DFT results

compound	system	method	remark	(+4/+3) charge transition level above the a-InGaZnO4 VBM [eV]
O vacancy with an extra NH near the interface between amorphous InGaZnO4 and its amorphous SiO2 overlayer (structural model 2)	2.3 Å into the amorphous InGaZnO4 from interface 1	HSE06	one site in one model; a metastable level; the passivant doesn't stay bonded at the defect; the defect moves or rebonds away from this site; includes a wider rearrangement of the stack; an unsure charge correction; this method missed its lab check	1.27